First-principles data

TbNiGa4 (Cmcm), (112) surface, no spin
functional: r2SCAN
γ<sub>surf</sub>: 1.09 J m⁻²

AlAuLi<sub>2</sub> (F-43m)
functional: r2SCAN
ΔE<sub>f</sub>: -0.52 eV per atom

NiFeP<sub>6</sub> (Pna2<sub>1</sub>)
functional: r2SCAN
K<sub>0</sub>: 144 GPa

α-nickel molybdate
functional: r²SCAN+U+rVV10
volume per atom: 12.2 Å3/atom

Ag<sub>32</sub>Cu<sub>15</sub>Ga<sub>2</sub>O<sub>64</sub>P<sub>15</sub> (P1)
functional: r2SCAN
mass density: 6.04 g/cm^3
energy relative to competing phases: 90 meV per atom
cohesive energy: 4.27 eV per atom

Hf<sub>2</sub>Sc<sub>2</sub>SrSb<sub>2</sub>S (I4/mmm)
functional: r2SCAN
mass density: 7.06 g/cm^3
energy relative to competing phases: 58 meV per atom
cohesive energy: 4.97 eV per atom
D(E<sub>F</sub>): 0.65 per eV per atom

HgBe2Se3 (Cc)
functional: r2SCAN
high-frequency dielectric constant ε<sub>∞</sub> (r2SCAN): 7.01

PrPt2 (Fd-3m), (100) surface
functional: r2SCAN
work function φ: 3.14 eV

V<sub>16</sub>SnS<sub>24</sub> (P-1)
functional: r2SCAN
magnetic moment per atom: 0.00 μ_B/atom

Cu2PdGeO4 (C2/m)
functional: r2SCAN
volume per atom: 12.2 Å3/atom

AgUVO6 (P21/c), N on O's site
functional: r²SCAN, against HSE06's band edges
donor ionization energy: 2.52 eV
depth of the impurity acceptor level above the top of the valence band: 1.39 eV
ionisation energy of the defect's deepest level with respect to the closer band edge: 1.39 eV

Sc<sub>2</sub>SbSe (R-3m)
functional: PBEsol
shear modulus G: 46 GPa
elastic modulus: 116 GPa

Sn<sub>9</sub>PbO<sub>20</sub> (Cmmm)
functional: HSE06
calculated band gap: 2.41 eV

MgCaTe<sub>2</sub> (R-3m)
functional: r²SCAN+rVV10
shallow-donor binding energy in the hydrogenic effective-mass approximation: 34.7 meV
donor Bohr radius: 13.4 Å
total (electronic + ionic) dielectric constant ε<sub>0</sub> for screening of a point charge: 15.0

RhZrAs (Pnma), (013) slab
functional: r2SCAN
γ<sub>surf</sub>: 1.76 J m⁻²

Pd<sub>3</sub>Se<sub>2</sub> (R32), V<sub>Se</sub><sup>0</sup> defect
functional: r2SCAN
vacancy-induced Δμ<sub>tot</sub>: 0.00 μB